C on Si's site near the interface of nitrided SiO2 on the polar faces of 4H-SiC, 0.9 Å into the amorphous SiO2 from interface 2, the C face, (000-1), of 4H-SiC against nitrided SiO2, at a site bonded to 1 C + 3 O by HSE06 (remark: one site in one model; its depth differs with its charge; this method missed its lab check) -> isotropic hyperfine constant a$_{iso}$ for C$\bar{1}$3 on the atom carrying the most spin, charge state +1 95.6 MHz
indium gallium zinc oxide [R3m], Sb at the Zn position (Sb$_{Zn}$), ordered cell, defect charge +2, 1 unpaired e⁻, free-carrier scattering omitted, isotropic average by PBEsol (partly with r2SCAN force constants) + T-matrix and Boltzmann transport (remark: the same calculation in r2SCAN missed its lab check on dopants that give free carriers; the defect's scattering is probably a little low; leaves out scattering by the defect's spin or reorientation; the real, disordered material conducts heat much less well) -> lattice thermal conductivity at room temperature for a defect concentration of 1 × 10¹⁷ cm⁻³ 22.7 W/m-K, 300 K lattice thermal conductivity at a defect density of 1E18 cm-3 22.5 W/m-K, k$_L$ (300 K, defect conc. 1e19 cm⁻³) 21.1 W/m-K, lattice contribution to the thermal conductivity at room temperature with 1 × 10²⁰ defects per cm³ 15.4 W/m-K, κ$_{ph}$ (T = 300 K, n$_{def}$ = 1 × 10²¹ cm⁻³) 7.45 W/m-K
alpha-aluminium oxide [R$\bar{3}$c], pair made of Cl at the O position and Zn at the Al position (Cl$_{O}$–Zn$_{Al}$), charge 0, atom: Cl with 3 Al at 2.13 to 2.23 Å, 1 Zn at 2.35 Å and 6 O at 2.69 to 2.75 Å, part of the defect by r2SCAN ΔSCF (remark: such values missed their lab check, which had only other elements) -> Cl 2p XPS chemical shift vs. Cl on the O site (q = +1) -0.81 eV, initial-state contribution to the Cl 2p core-level shift relative to substitutional Cl on the O site in charge state +1 -0.77 eV, final-state screening term in ΔE$_B$(Cl 2p) relative to Cl_O(q = +1) -0.04 eV
HfO$_2$ in the tetragonal P42/nmc structure with Tb replacing 6.25% of the cations, charge-balanced by vacancies on 1.56% of the O sites, stress-free, Hf$_{30}$Tb$_2$O$_{63}$ SQS supercell, one configuration by r2SCAN+rVV10 -> average Bader charge of Tb 2.22 e, average Bader charge of Hf 2.74 e, average Bader charge of O -1.37 e